According to PBEsol at r2SCAN's lattice, a pair made of a substitutional Al impurity at the Si site and a substitutional C impurity at the Si site in low quartz (silica) (charge 0, C1 symmetry, local vibrational mode: the 2nd highest of 2) (remark: its lab check passed, but had no case like this) has a harmonic vibrational frequency of 1390 cm-1.